DFT results

ordered Mg$_{0.5}$Zn$_{0.5}$S in P$\bar{4}$m2 was studied in r2SCAN, where its E$_{mix}$ (ref. ZnS and MgS, both F$\bar{4}$3m) equals 14.11 meV per atom.